Within r²SCAN+rVV10, Ag₂MnTe₃ (C2/c, #15) is found to have a net magnetic moment of 0.6 μB per atom.
Within r²SCAN+U, K₄TlNp₃O₁₂ (Im-3m, #229) is found to have a net magnetic moment of 0.0 μB per atom.
Within r²SCAN+rVV10, SrLa₃Sb₃ (P2₁3, #198) is found to have a net magnetic moment of 0.3 μB per atom.
Within r²SCAN, Zr₂MnAu (P4/mmm, #123) is found to have a net magnetic moment of 0.5 μB per atom.
Within r²SCAN, V12MnSn3 (Pmmm) is found to have a net magnetic moment of 0.0 μB per atom.
Within r²SCAN+U, NiPt(BO₃)₂ (R-3, #148) is found to have a net magnetic moment of 0.2 μB per atom.
Within r²SCAN, Na₂SrLaF₈ (I-4m2, #119) is found to have a net magnetic moment of 0.1 μB per atom.
RhPd₅Au₆ (Immm, #71) was studied in r²SCAN, where its net magnetic moment equals 0.1 μB per atom.
NaMn₃V₄O₁₂ (C2/m, #12) was studied in r²SCAN+U, where its net magnetic moment equals 0.9 μB per atom.
SrCu2GaF8 (P-1) was studied in r²SCAN+U, where its net magnetic moment equals 0.1 μB per atom.
Within r²SCAN, EuY₂S₄ (Pnma, #62) is found to have a net magnetic moment of 1.0 μB per atom.
NaPtPaSe₃ (Cmcm, #63) was studied in r²SCAN, where its net magnetic moment equals 0.0 μB per atom.
Within r²SCAN, CaYIrAg (P4mm, #99) is found to have a net magnetic moment of 0.0 μB per atom.
Within r²SCAN, Ce₈CrS₁₇ (C2/m, #12) is found to have a net magnetic moment of 0.2 μB per atom.
Within r²SCAN, ScZr₂Cu (I4/mmm, #139) is found to have a net magnetic moment of 0.1 μB per atom.
Within r²SCAN, Hf₂FeIr (Fm-3m, #225) is found to have a net magnetic moment of 0.3 μB per atom.
Within r²SCAN+U, quadruple perovskite YbCu₃Mn₄O₁₂ is found to have a net magnetic moment of 0.6 μB per atom.
Y4InGa (P21/m) was studied in r²SCAN, where its net magnetic moment equals 0.3 μB per atom.
C5H5ClCuN2O3 (C2/c) was studied in r²SCAN+rVV10, where its net magnetic moment equals 0.0 μB per atom.
Within r²SCAN+U, Zn₂Fe₃CrO₈ (R-3m, #166) is found to have a net magnetic moment of 0.9 μB per atom.
Within r²SCAN, Ca5Zn3 (I4/mcm) is found to have a net magnetic moment of 0.1 μB per atom.
copper sulfate (P2₁/m, #11) was studied in r²SCAN+rVV10, where its net magnetic moment equals 0.0 μB per atom.
MgNiP4O12 (C2/c) was studied in r²SCAN+U, where its net magnetic moment equals 0.0 μB per atom.
K₂CuRh₃F₁₂ (C2/m, #12) was studied in r²SCAN, where its net magnetic moment equals 0.0 μB per atom.